Simulation summary

According to PBEsol, Sn2Cd3S3Se2 (space group R3m) has a cell length a of 4.206 angstrom, a lattice parameter c of 56.87 angstrom, a mass per unit volume of 4.739 g cm⁻³ and an average nearest-neighbor distance ⟨dNN⟩ of 2.629 angstrom. At the HSE06 level, Li2PbSnS2Se2 (space group C2) shows a cell length a of 10.65 angstrom, a b-axis lattice constant of 6.838 angstrom, a lattice parameter c of 6.775 angstrom, a mass per unit volume of 4.827 g cm⁻³ and an average nearest-neighbor distance ⟨dNN⟩ of 2.501 angstrom.